First-principles data

crystal	symmetry	method	magnetic moment per atom [μB/atom]
CoGa₈Ni	P4/mmm	r²SCAN	0.00
GaZn	I4₁md	r²SCAN	0.00
Li2Ca3Ge2Te4Se2	R-3m	r2SCAN+rVV10	0.00
Lu₆N₄Rh	I4/mmm	r²SCAN	0.00
Bi₂CsTe₆Y₇	R3̄m	r2SCAN+rVV10	0.00
Cs2ZnPb	Cmcm	r²SCAN	0.00
PdSSi	P2₁3	r2SCAN+rVV10	0.00
B3AsSe2	P-3m1	r2SCAN+rVV10	0.00
RbAgSe2	P4/mbm	r2SCAN+rVV10	0.00
LaN₂Ti	P4/nmm	DFT-LDA	0.00
Hg₂Se	Cmcm	r2SCAN+D4	0.00
Na₄O₅W	P1̄	r2SCAN+U	0.00